DFT results

| Compound | Space group | Case | Theory | Result |
|---|---|---|---|---|
| yttrium selenide fluoride (YSeF) | P4/nmm | neutral yttrium vacancy (V(Y)), 24-atom cell | HSE06 hybrid DFT | theoretical gap between filled and empty levels 0.000 eV |
| vacancy-ordered double perovskite Rb2HfCl6 | Fm-3m | Ta substituting for Hf, 1 in 4 | DD-PBE0 | theoretical gap between filled and empty levels 3.347 eV; net spin moment of the cell 1 μB; largest spin moment on one atom 0.747 μB |